Sc₄IrCu₂Zn [R3̄m], (101̄0) slab, d_slab = 6.6 Å; r2SCAN meta-GGA; density of states within about 0.2 eV of the Fermi level: 0.733 states/eV per atom
PdNi₄, thin film exposing the (100) face, slab thickness ca. 7 Å, Miller indices {211} in the underlying cubic lattice, Co substitution at the outermost Ni positions; PBEsol+SOC; density of states within about 0.2 eV of the Fermi level: 1.663 states/eV per atom; largest spin moment on one atom: 1.904 μB; largest orbital moment on one atom, in size: 0.137 μB
TaZn₈ [I4/mmm], (100) slab, d_slab = 8.2 Å; r2SCAN+rVV10+SOC; density of states within about 0.2 eV of the Fermi level: 0.427 states/eV per atom
La₃RuSn [P2₁/m], (010) slab, d_slab = 10.9 Å; DFT (PBEsol); density of states within about 0.2 eV of the Fermi level: 0.850 states/eV per atom
RuCu2Al3 [P4/mmm]; HSE12s; density of states within about 0.2 eV of the Fermi level: 0.143 states/eV per atom
ScNiAl₄ [P2₁/m], (110) slab, d_slab = 7.6 Å; DFT (PBEsol); density of states within about 0.2 eV of the Fermi level: 0.586 states/eV per atom
InAl2C [P63/mmc], (10-10) surface, 8.1 Å film; DFT (PBEsol); density of states within about 0.2 eV of the Fermi level: 0.143 states/eV per atom
HfV₃C₄ [R3̄m], (112̄0) slab, d_slab = 6.0 Å; r2SCAN+SOC; density of states within about 0.2 eV of the Fermi level: 0.503 states/eV per atom
RhPt2Sn4 [R-3m]; r2SCAN+SOC; density of states within about 0.2 eV of the Fermi level: 0.336 states/eV per atom
SiTe [R-3m]; rVV10; density of states within about 0.2 eV of the Fermi level: 0.121 states/eV per atom
Fe8Sn [I4/mmm]; r2SCAN meta-GGA (remark: doubtful: it relaxed to a cell whose proportions differ from the given one's by over 8%); density of states within about 0.2 eV of the Fermi level: 0.674 states/eV per atom; spin polarisation near the Fermi level: -51.29 %; largest spin moment on one atom: 2.866 μB
Sc2AgGa2 [P4/mbm]; r2SCAN+D3(BJ)-ATM; density of states within about 0.2 eV of the Fermi level: 0.598 states/eV per atom
NiSi2 [Fm-3m]; optPBE-vdW; density of states within about 0.2 eV of the Fermi level: 0.292 states/eV per atom; mean Fermi velocity: 6.803 10⁵ m/s
MgLaSn [P4/nmm], (100) slab, d_slab = 18.4 Å; DFT (PBEsol); density of states within about 0.2 eV of the Fermi level: 0.866 states/eV per atom
MoPt₅ [P6̄2m], (101̄0) slab, d_slab = 4.1 Å; DFT (PBEsol); density of states within about 0.2 eV of the Fermi level: 1.703 states/eV per atom
La₃RuIn [P6₃/mmc], (101̄0) slab, d_slab = 19.5 Å; r2SCAN+rVV10; density of states within about 0.2 eV of the Fermi level: 0.669 states/eV per atom